Simulation summary

## PdLaAs [P-6m2, #187]
GW (G0W0 from PBEsol) results
DOS within ~0.2 eV of EF: 0.301 states/eV per atom
Fermi-surface average of vF: 4.148 10⁵ m/s

## CsCl-type YAs [Pm-3m, #221]
MS2 results
DOS within ~0.2 eV of EF: 0.477 states/eV per atom
Fermi-surface average of vF: 3.811 10⁵ m/s

## Mg2LuAu2Ga2 [R-3m], on the lattice of Mg2ScAu2Ga2
vdW-DF-cx results
DOS within ~0.2 eV of EF: 0.354 states/eV per atom

## Ga5CoU [P4/mmm, #123], +0.5% biaxial strain in the (001) plane
DFT (LDA) results
DOS within ~0.2 eV of EF: 0.615 states/eV per atom
strain energy per atom: 0.561 meV atom⁻¹
avg. in-plane stress (+ = tension): 1.181 GPa

## Pt2SnSSe5 [P3m1, #156], +1% biaxial strain in the (0001) plane
DFT (LDA) results
DOS within ~0.2 eV of EF: 0.143 states/eV per atom

## PtRhCo8 [P4/m]
MS1 results
DOS within ~0.2 eV of EF: 0.718 states/eV per atom
degree of spin polarisation around EF: -51.09 %
highest spin magnetic moment among all atomic sites: 1.898 μB

## La3MgO [Pm-3m, #221], +1% uniaxial strain along [001]
OFR2 results
DOS within ~0.2 eV of EF: 0.789 states/eV per atom

## PdMoNb6 [Cmmm, #65]
r2SCAN-L results
DOS within ~0.2 eV of EF: 0.794 states/eV per atom

## Sn4Pd2Ag [R-3m, #166]
MS1 results
remark: doubtful
DOS within ~0.2 eV of EF: 0.347 states/eV per atom

## Mg3Y4Sn [R-3m]
WC results
DOS within ~0.2 eV of EF: 0.786 states/eV per atom

## Ta7W [R-3m]
DFT (LDA) results
DOS within ~0.2 eV of EF: 1.167 states/eV per atom

## Ti2Co3Cu [R-3m]
AM05 results
DOS within ~0.2 eV of EF: 1.613 states/eV per atom
degree of spin polarisation around EF: -42.13 %
highest spin magnetic moment among all atomic sites: 0.866 μB